Computed values

At the PW91 level, tetragonal Ga3PAs2 (I-4m2, #119) shows a hole conductivity effective mass (directional harmonic mean) of 0.089 m₀. At the PBE level, monoclinic InAl2BN4 (Pm, #6) shows a ΔH_f of -0.60 eV/atom. At the SevenNet-l3i5 (machine-learned potential) level, orthorhombic SnGeSi2O8 (Imm2, #44) shows a lowest optical-branch frequency at the BZ center (negative for an imaginary mode) of -132.0 cm^-1. At the PET-OMat-S (machine-learned potential) level, Bi2MnAlO6 (P4/mmm) (at 8 GPa) shows a cell volume per atom of 11.0 Å3/atom. At the PBE level, Y3ScCu4 (Im-3m) (+3% biaxial strain in the (001) plane) shows an average in-plane stress (σ_xx + σ_yy)/2 (tensile > 0) of 3.514 GPa. According to PBEsol, monoclinic Hg2ZnTe3 (mercury zinc telluride) (C2, #5) (biaxial ε_∥ = +1%, (100) plane) has a unit cell dimension a of 7.379 angstrom, a unit-cell edge length b of 4.617 angstrom, a cell length c of 10.14 angstrom, a density of 8.175 g cm⁻³, a mean distance to the closest neighbouring atom of 2.682 angstrom and a shortest Te–neighbor distance in the first coordination shell of 2.641 angstrom. According to PBEsol, Ni2GeSi (Pmc21) (+1% biaxial strain in the (010) plane) has a cell volume per atom of 12.6 Å3/atom. According to PET-OMat-S (machine-learned potential), SiVN2F2 (Pm) (remark: without LO-TO splitting) has a maximum zone-center phonon frequency (no LO-TO splitting) of 914 cm^-1.